{"formula": "InGaZnO4 quenched into the amorphous state at 3 K ps⁻¹", "case": "Ga atom (bonded to 4 O; 3.36 Å from the defect) at an O vacancy (charge +2; the missing O was bonded to 1 In, 1 Ga and 2 Zn; nearest metals Zn at 2.1 Å, Zn at 2.2 Å, Ga at 2.2 Å, In at 2.3 Å and Ga at 2.9 Å)", "xc": "HSE06 on r²SCAN geometries", "remark": "such values missed their lab check; a learned potential made the glass", "⁷¹Ga C_Q [MHz]": -22.5}